Simulation summary

With DFT (PBEsol), we obtain for Si substituting for Al at the Σ5 (310)[001] symmetric tilt grain boundary in IrAl with the CsCl structure (area per solute atom of 0.85 nm²) (remark: not checked against measurements) an E_seg at the most stable segregation site, relative to a substitutional site in bulk IrAl (negative if bound) of -0.75 eV.
With RPBE, we obtain for S substituting for Al at the metastable form of the coincidence interface of IrAl(110) with O-terminated α-quartz SiO2(0001) (one impurity atom per 1.27 nm², near-coincidence match of 10:6 surface cells, in-plane rotation 0°, misfit accommodated by straining SiO2 1.4% and -0.6%) (remark: not checked against measurements; an idealized interface, with no sites tried inside the SiO2; the partner has distorted; the clean interface may be only metastable; the solute relaxes over 1 Å off that site) an E_seg at the most stable segregation site, relative to a substitutional site in bulk IrAl (negative if bound) of -2.96 eV.
Calculations on Cl on the Ir site at the coincidence interface between IrAl(110) and Ta-terminated TaN(0001) in the WC structure (one impurity atom per 1.14 nm², near-coincidence match of 9:16 surface cells, in-plane rotation 5.9°, misfit accommodated by straining TaN -0.4% and -4.2%) with DFT (PBEsol) (remark: not checked against measurements; an idealized interface, with no sites tried inside the TaN) yield an E_seg at the most stable segregation site, relative to a substitutional site in bulk IrAl (negative if bound) of -1.82 eV.